Crystal	System	Theory	Remark	Result
isolated neutral Li–Cs atom pair	lowest electronic state found, spin-unrestricted	scalar-relativistic Hartree-Fock	unlike r2SCAN's	number of excess majority-spin electrons at a distance of 0.1 Å 2; number of excess majority-spin electrons at a distance of 0.125 Å 0.00; number of excess majority-spin electrons at a distance of 0.15 Å 0.00; number of excess majority-spin electrons at a distance of 0.35 Å 0.00; number of excess majority-spin electrons at a distance of 0.4 Å 0.00; number of excess majority-spin electrons at a distance of 0.5 Å 2
isolated neutral Mn–Br atom pair	lowest electronic state found, spin-unrestricted	scalar-relativistic MP2	less sure, as one determinant describes the pair poorly; unlike r2SCAN's	number of excess majority-spin electrons at a distance of 1 Å 0.00; number of excess majority-spin electrons at a distance of 1.8 Å 6